Computed values

crystal  space group  case  theory  mean O 1s binding energy with a core hole [eV]  range of the O 1s binding energies over the sites [eV]
Ba₃ZnO₄  R-3c, rhombohedral  element: O  r²SCAN, with a core hole  527.92  1.28